First-principles data

triclinic Na3Cu3P2Se7S (space group P1) was studied in GGA-PBEsol, where its mean electron mass equals 0.21 electron masses. Within mBJ, NbNO (space group C2/m) is found to have a mean electron mass of 1.17 electron masses. Within r²SCAN, Al5As3PSb (space group Cm) (remark: doubtful) is found to have a mean electron mass of 0.33 electron masses. Within HSE06, monoclinic zinc cadmium oxide ZnCdO4 (space group P21/c) (remark: doubtful) is found to have a mean electron mass of 1.73 electron masses. cubic cesium rubidium vanadium nitride CsRbV2N4 (space group F-43m) was studied in vdW-DF-cx, where its mean electron mass equals 0.21 electron masses. Within GGA-PBEsol, tetragonal KCuSiC (space group P4mm) (remark: doubtful: the gap is so narrow that the bands may be inverted) is found to have a mean electron mass of 0.37 electron masses. monoclinic Y4N2SSe2 (space group C2/m) was studied in HSE06 (remark: doubtful), where its mean electron mass equals 0.83 electron masses. tetragonal copper cadmium gallium telluride CuCd2GaTe4 (space group I-42m) was studied in HSE06, where its mean electron mass equals 0.10 electron masses. Within r²SCAN, monoclinic potassium lithium lead oxide K2Li2PbO4 (space group C2/m) is found to have a mean electron mass of 0.48 electron masses. Cs4Li3AgTi2Te8 (space group C2) was studied in GGA-PBEsol, where its mean electron mass equals 1.88 electron masses. Within optPBE-vdW, a 2D sheet of tetragonal copper molybdenum selenide Cu2MoSe4 (space group I-42m) (3L) is found to have a mean electron mass of 0.91 electron masses. B-Nb2O5 (space group C2/c) was studied in GGA-PBEsol, where its mean electron mass equals 1.22 electron masses. As measured, Nb2O5 (phase not stated) has an electron mass of 3 m_e (density-of-states). Within TPSS, LaFI2 (space group P63/mmc) is found to have a mean electron mass of 1.11 electron masses. rhombohedral zirconium titanium platinum silicide ZrTiPt2Si2 (space group R3m) was studied in r²SCAN, where its mean electron mass equals 0.48 electron masses. LiFeHf2O6 (space group R3) was studied in GGA-PBEsol (remark: doubtful), where its mean electron mass equals 3.77 electron masses. Within MS1, a sheet of GeGaSbSe (space group P3m1) (1 layer) is found to have a mean electron mass of 0.17 electron masses. Within r²SCAN, monoclinic Pb3Hg3SeS5 (space group Cm) is found to have a mean electron mass of 0.34 electron masses. Within TASK, rhombohedral Al2B4N5P (space group R3) is found to have a mean electron mass of 0.93 electron masses. Cu3VSe3S (space group R3m) was studied in GGA-PBEsol, where its mean electron mass equals 1.50 electron masses. InGaSSe (space group Cm) was studied in r2SCAN+D3(BJ), where its mean electron mass equals 0.27 electron masses. Ca2MgS3 (space group Immm) was studied in rMS-RPBEl (remark: doubtful), where its mean electron mass equals 0.44 electron masses. A sheet of beta-As2Te3 (space group R-3m) (3 layers) was studied in rVV10, where its mean electron mass equals 0.05 electron masses. Within HISS, orthorhombic SrCO3 (space group Ama2) is found to have a mean electron mass of 0.74 electron masses. monoclinic potassium iron gallium hydride KFeGaH6 (space group C2) was studied in LDA, where its mean electron mass equals 1.20 electron masses.